DFT results

Crystal & Symmetry & Functional & Formation energy [eV per atom] \\
\hline
Au1 Li3 N6 & P3m1 & DFT (r2SCAN) & -0.16 \\
Nb$_4$CoAl & P4/mcc, No. 124 & DFT (r2SCAN) & -0.14 \\
RbGeBrF$_3$ & P1, No. 1 & DFT (r2SCAN) & -2.36 \\
Li$_2$ScCuSb$_2$ & P3m1, No. 156 & DFT (r2SCAN) & -0.69 \\
defect chalcopyrite HgAl$_2$Se$_4$ & - & DFT (r2SCAN) & -0.83 \\
K3Hg6Sn4F23 & C2/m & DFT (r2SCAN) & -2.36 \\
Th2Se & P63/mmc & DFT (PBE) & -0.75 \\
Hg$_2$GeF$_6$ & R3m, No. 160 & DFT (r2SCAN) & -2.04 \\
Os$_2$Au$_3$Al$_3$ & P4/mmm, No. 123 & DFT (r2SCAN) & -0.38 \\
LaSI & R$\bar{3}$m, No. 166 & HSE06+D3 & -2.19 \\
KCuH$_2$ & C2/c, No. 15 & DFT (r2SCAN) & -0.20 \\
NaGaH$_4$ & Cmcm, No. 63 & DFT (r2SCAN) & -0.17 \\
CsHBr$_2$ & P4/mmm, No. 123 & DFT (r2SCAN) & -1.16 \\
Sr$_3$BeO$_4$ & R$\bar{3}$c, No. 167 & DFT (r2SCAN) & -2.98 \\
ScTaN2 & P63/mmc & r2SCAN+rVV10 & -1.95 \\
L12 ZrRh$_3$ & - & DFT (r2SCAN) & -0.74 \\